Calculated properties

| Formula | System | Method | Remark | Result |
|---|---|---|---|---|
| amorphous In-Ga-Zn oxide (In:Ga:Zn = 3:2:1) | Ga atom (bonded to 4 O; 2.70 Å from the defect) at interstitial H (charge -1; as a hydroxyl; nearest metals Ga at 2.3 Å, Ga at 2.6 Å, Zn at 2.6 Å, Ga at 2.7 Å and In at 2.9 Å) | LAK on r2SCAN geometries | such values missed their lab check; a learned potential made the glass; it may ionize in a larger cell; metals trap two of the electrons, and in HSE06 such forms are almost never as stable as charge +1 | ⁷¹Ga NMR quadrupolar coupling parameter C_Q 13.7 MHz |
| near-surface diffusion of F deeper into Si/Ti-terminated TiSi(210) | axes b < c < a, the most weakly bound atom of an adsorbed layer of 5.1 F atoms/nm² (5 per cell), with the others left on the surface, from its most stable site up to 2.15 Å deep to that 2.15 to 4.3 Å deep | RPBE on rescaled rev-vdW-DF2 geometries | not checked against measurements | overall electronic energy barrier (w/o ZPVE) 1.39 eV |
| aqueous conversion of [Zn(NO3)3(H2O)3]⁻ (octahedral, singlet, ligand bound by 3 O) to [Zn(NO3)3(H2O)]⁻ (octahedral, singlet, ligand bound by 5 O) | balanced by liquid water; ligand, in any protonation state: nitrate | r2SCAN-D4/SMD//B3LYP-D4 with no outer waters | not checked against measurements | standard Gibbs free energy change at 25 °C -1.5 kJ mol⁻¹ |
| gaseous VEt4 | name: tetraethylvanadium | ωB97M-V//ωB97X-D3(BJ) | - | V 3d character of the orbital vacated on vertical ionization 93 %; RMS radius of the vertically ionized orbital 1.1 Å |